Simulation summary

Cu (space group Fm-3m), adsorbed atomic S on the (111) surface, unreconstructed, with the B step (close-packed, with a triangular microfacet), on the vicinal (332) surface with terraces 11.7 Å wide, one S per 7.6 Å of step, with S at the step, in an fcc hollow, bonded to 2 Cu of the step's edge and 1 Cu of the terrace by PBEsol => z − z(unrelaxed step edge) 1.52 Å, Δx from the unrelaxed step edge (+x towards the lower terrace) -0.66 Å, minimum S-Cu distance 2.18 Å
Ru (space group P63/mmc), O adatom on the (0001) surface, dense-packed B step with triangular microfacets, non-reconstructed (01-19) vicinal with an A-B-A-B step sequence and 10.5 Å mean step spacing, step-site O* bound to 1 Ru_edge, one every 8.1 Å of step by PBEsol => z − z(unrelaxed step edge) 1.50 Å, Δx from the unrelaxed step edge (+x towards the lower terrace) 0.85 Å, minimum O-Ru distance 1.70 Å